First-principles data

Compound, Space group, System, Method, Remark, Result
Ag3S3SeV, R3m, "Mg_Ag defect, substituted fraction x = 1/12", DFT (PBEsol), -, net spin moment of the cell 1 μB; largest spin moment on one atom 0.489 μB
S4TeZr, -, "Sb_S defect (next to 2 Te and 1 Zr) in a sheet, substituted fraction x = 1/48", hybrid DFT (HSE06), -, net spin moment of the cell 1 μB; largest spin moment on one atom 0.426 μB
MgTe, R3m, "Bi_Te defect (site 1 of 3), substituted fraction x = 1/21", r²SCAN+D3(BJ), -, net spin moment of the cell 1 μB; largest spin moment on one atom 0.320 μB
CsCrI3, Pbcn, "Te substituting for I (site 1 of 2), 1 in 24", DFT (PBEsol), -, net spin moment of the cell 31 μB; largest spin moment on one atom 3.710 μB
Br5K2Ni, I4mm, "neutral V_Ni defect, cell size N_atoms = 32", DFT (PBEsol), -, net spin moment of the cell 2 μB; largest spin moment on one atom 0.534 μB
SrHOBr, P63mc, "Cl substituting for O, 1 in 8", PBEsol+D3, -, net spin moment of the cell 1 μB
alpha-FeO4S, Cmcm, "neutral Fe_S defect, cell size N_atoms = 36", N12, "doubtful: the moment doesn't fit the electron count, so bands are partly filled on this k-mesh", net spin moment of the cell 21.76 μB; largest spin moment on one atom 3.672 μB
MgScAlO4, Imma, "neutral F interstitial, 28-atom cell", TM, -, net spin moment of the cell 1 μB; largest spin moment on one atom 0.414 μB
BK2LiO3, C2, "Be_B defect, substituted fraction x = 1/4", DFT (r2SCAN), -, net spin moment of the cell 1 μB; largest spin moment on one atom 0.459 μB
As2Se3, C2/m, "Re substituting for As (6-fold site), 1 in 12", TASK, -, net spin moment of the cell 2.004 μB; largest spin moment on one atom 1.704 μB
O5Ta2, Pmmn, "Cr_Ta defect, 25% Cr-doped", r²SCAN+rVV10, -, net spin moment of the cell 1 μB
beta-AsCrO4, -, "Pb_Cr defect, substituted fraction x = 1/8", DFT (PBEsol), -, net spin moment of the cell 20 μB; largest spin moment on one atom 2.501 μB
Fe5Al8, I-43m, "Pd substituting for Al (12-fold site), 1 in 16", DFT (LDA), doubtful, net spin moment of the cell 14.39 μB
Ba2Br2CN2, C2/m, "Te_Br defect, substituted fraction x = 1/8", PBEsol+D3, -, net spin moment of the cell 1 μB; largest spin moment on one atom 0.670 μB
N12P6SeZn4, I-43m, "neutral Se_P defect, cell size N_atoms = 46", PBEsol+U, -, net spin moment of the cell 0.999 μB; largest spin moment on one atom 0.146 μB
Ba2MnO6U, Fm-3m, "neutral Mn_U defect, cell size N_atoms = 40", DFT (PBEsol), -, net spin moment of the cell 21 μB; largest spin moment on one atom 3.789 μB
Ba2FeLaO6, Fm-3m, "neutral O_i defect, cell size N_atoms = 30", DFT (PBEsol), not the ground state, net spin moment of the cell 9 μB; largest spin moment on one atom 2.297 μB
stibnite S3Sb2, -, "Pd_Sb defect (5-fold site), substituted fraction x = 1/16", MGGAC, -, net spin moment of the cell 1.012 μB; largest spin moment on one atom 0.422 μB
F6PdSr, R-3, "S_F defect, substituted fraction x = 1/24", WC, -, net spin moment of the cell 1 μB; largest spin moment on one atom 0.467 μB
O14P4SrV2, P-1, "Cl_O defect (site 5 of 7), substituted fraction x = 1/28", DFT (r2SCAN), doubtful: two programs disagree under PBEsol, net spin moment of the cell 9 μB
Cd7Se2Te5, R3m, "neutral H_i defect, cell size N_atoms = 42", r²SCANh, doubtful, net spin moment of the cell 0.500 μB; largest spin moment on one atom 0.046 μB
chalcopyrite CuInSe2, I-42d, "W_In defect, substituted fraction x = 1/10", DFT (r2SCAN), -, net spin moment of the cell 1.074 μB; largest spin moment on one atom 0.695 μB
BaLa2S4, I-42d, "Rb_Ba defect, substituted fraction x = 1/4", r²SCAN+rVV10, -, net spin moment of the cell 0.997 μB; largest spin moment on one atom 0.088 μB
ordered LiBr0.5I0.5, Cm, "Se_Br defect (site 1 of 2), substituted fraction x = 1/12", r²SCAN+rVV10, -, net spin moment of the cell 1 μB; largest spin moment on one atom 0.559 μB